## C₆H₄KN₃O₃S in P2₁2₁2₁, no. 19
r²SCAN+rVV10 results
single-crystal elastic constant C11: 37.7 GPa
single-crystal elastic constant C12: 13.1 GPa
single-crystal elastic constant C13: 17.3 GPa
single-crystal elastic constant C22: 31.3 GPa
single-crystal elastic constant C23: 8.7 GPa
single-crystal elastic constant C33: 47.3 GPa

## CoTi2O2(PO4)2 in P21/c
r²SCAN+U results
single-crystal elastic constant C11: 243 GPa
single-crystal elastic constant C12: 72.5 GPa
single-crystal elastic constant C13: 90.5 GPa
single-crystal elastic constant C22: 125 GPa
single-crystal elastic constant C23: 75.6 GPa
single-crystal elastic constant C33: 172 GPa